Computed values

- amorphous SiO2 film surface with an areal OH density of 4.1/nm², reaction O-[C3H9Si]* + Ru(dmpd)2 → O-Ru(dmpd)* + [C3H9Si]dmpd (Ru(dmpd)2 = bis(2,4-dimethylpentadienyl)ruthenium) at a full inhibitor layer of (dimethylamino)trimethylsilane (bound by SiMe3(NMe2) + H* → SiC3H9* + C2H7N; 2.8 per nm²), supercell area 1.45 nm², p_gas = 10 Pa: transition-state theory on HSE06-D3(BJ)//r2SCAN+rVV10 (remark: not checked against measurements; from a constrained structure, not a true saddle; one patch of a glass that a learned potential made; the slab has a lower form; with estimated vibrations) log10 k_fwd (k_fwd in s⁻¹, adsorbed reactant) at 250 °C -33.6